First-principles data

Task: estimate the LDA result for tetragonal Ag2KCsF6 [#97] (remark: doubtful: the cell and its end members may not have kept one structure).
Answer: enthalpy of mixing ΔH_mix from the I4/mcm end members CsAgF3 and KAgF3 3.195 meV per atom